Simulation summary

With ωB97M-V//ωB97X-D3(BJ), we obtain for gaseous LaCp3 (name: tris(cyclopentadienyl)lanthanum) a La 5d share of the extra electron's orbital in the relaxed anion of 68 %, a La 6s share of the extra electron's orbital in the relaxed anion of 16 %, a C 2p share of the extra electron's orbital in the relaxed anion of 12 % and a root-mean-square radius of the extra electron's orbital in the relaxed anion of 2.6 Å.